DFT results

At the r²SCAN level, Hf4AlC2As (No. 187) shows a density of states within about 0.2 eV of the Fermi level of 0.393 states/eV per atom.
At the GGA-PBEsol level, WNb2Al (No. 123) shows a density of states within about 0.2 eV of the Fermi level of 0.739 states/eV per atom, a mean Fermi velocity of 3.131 10⁵ m/s, a shear modulus (Hill average) of 75.79 GPa, a Young's modulus (Hill average) of 200.8 GPa, an elastic constant C11 of 270.1 GPa and an elastic constant C12 of 164.0 GPa.
According to GGA-PBEsol, CaAg2Ge2 (No. 139) (-1% uniaxial deformation along [110]) has a density of states within about 0.2 eV of the Fermi level of 0.290 states/eV per atom, an energy relative to the unstrained cell of 0.319 meV/atom and a uniaxial stress, positive in tension of -0.644 GPa.
According to vdW-DF-cx, CdB (No. 166) has a density of states within about 0.2 eV of the Fermi level of 0.302 states/eV per atom and a mean Fermi velocity of 9.430 10⁵ m/s.
At the HSE06 level, Ti3Ag (No. 223) (-3% biaxial strain parallel to (001)) shows a density of states within about 0.2 eV of the Fermi level of 0.663 states/eV per atom, an energy relative to the unstrained cell of 23.70 meV/atom and a mean in-plane stress, positive in tension of -8.551 GPa.
At the LDA level, BaGeO (No. 166) shows a density of states within about 0.2 eV of the Fermi level of 0.366 states/eV per atom.
At the LAK level, Pb4CGe3 (No. 115) (+3% (001) biaxial strain, out-of-plane dimension fixed) shows a density of states within about 0.2 eV of the Fermi level of 0.248 states/eV per atom.
According to rSCAN, CaPdAg4 (No. 216) has a density of states within about 0.2 eV of the Fermi level of 0.260 states/eV per atom.
According to HSE06, ordered Cd0.5Zn0.5PbSb2 (No. 82) has a density of states within about 0.2 eV of the Fermi level of 0.033 states/eV per atom.
According to LAK, Y2InP (No. 166) has a density of states within about 0.2 eV of the Fermi level of 0.417 states/eV per atom and a mean Fermi velocity of 5.841 10⁵ m/s.
At the r²SCAN level, Sr2Li3Al4Si (No. 115) shows a density of states within about 0.2 eV of the Fermi level of 0.383 states/eV per atom.
According to HSE06, TiRhAg2 (I4/mmm) (at 4.5 GPa) has a density of states within about 0.2 eV of the Fermi level of 0.316 states/eV per atom and a mean Fermi velocity of 5.050 10⁵ m/s.
According to HISS, VMoN (No. 129) (keeping the NbMoN lattice) has a density of states within about 0.2 eV of the Fermi level of 0.363 states/eV per atom.
According to GGA-PBEsol, LaInSi2 (No. 164) has a density of states within about 0.2 eV of the Fermi level of 0.290 states/eV per atom, a shear modulus (Hill average) of 34.38 GPa, a Young's modulus (Hill average) of 89.04 GPa, an elastic constant C11 of 123.6 GPa, an elastic constant C12 of 51.48 GPa and an elastic constant C13 of 50.24 GPa.
At the HSE06 level, V3Fe (No. 223) (-1.5% biaxial strain parallel to (001)) shows a density of states within about 0.2 eV of the Fermi level of 0.544 states/eV per atom, an energy relative to the unstrained cell of 9.408 meV/atom and a mean in-plane stress, positive in tension of -8.450 GPa.
According to PBEsol+SOC, PdNiBr6 (No. 148) (remark: not the ground state) has a density of states within about 0.2 eV of the Fermi level of 0.691 states/eV per atom, a largest spin moment on one atom of 1.056 μB and a largest orbital moment on one atom, in size of 0.107 μB.
According to r²SCAN, IrPdCuAl (No. 216) (-0.5% uniaxial deformation along [110]) has a density of states within about 0.2 eV of the Fermi level of 0.354 states/eV per atom, a mean Fermi velocity of 5.749 10⁵ m/s, an energy relative to the unstrained cell of 0.218 meV/atom and a uniaxial stress, positive in tension of -1.078 GPa.
At the AM05 level, TiMoCu (No. 129) (-0.75% biaxial strain parallel to (100)) shows a density of states within about 0.2 eV of the Fermi level of 0.537 states/eV per atom.
At the TM level, HfTiSi (P4/nmm) (+2.4% uniaxial strain along [110], other dimensions held) shows a density of states within about 0.2 eV of the Fermi level of 0.815 states/eV per atom, an energy relative to the unstrained cell of 7.358 meV/atom and a uniaxial stress, positive in tension of 6.226 GPa.
According to GGA-PBEsol, RuNiGaSi (No. 47) (keeping the RuNiGaAl lattice) has a density of states within about 0.2 eV of the Fermi level of 0.609 states/eV per atom, a mean Fermi velocity of 3.592 10⁵ m/s, a largest spin moment on one atom of 0.000 μB, a Drude plasma energy (mean over directions) of 5.093 eV and a resistivity times mean free path, ρλ (mean over directions) of 8.956 10⁻¹⁶ Ω m².
According to r²SCAN, Mo2GaC MAX phase has a density of states within about 0.2 eV of the Fermi level of 0.537 states/eV per atom.
At the r²SCAN level, Ag3In (No. 187) (keeping the Ag3Al lattice) shows a density of states within about 0.2 eV of the Fermi level of 0.207 states/eV per atom and a mean Fermi velocity of 12.11 10⁵ m/s.
According to revTPSS, Mg3PdAl3Ge2 (No. 189) has a density of states within about 0.2 eV of the Fermi level of 0.188 states/eV per atom.
At the SCAN level, 2H-tantalum(IV) telluride shows a density of states within about 0.2 eV of the Fermi level of 0.846 states/eV per atom.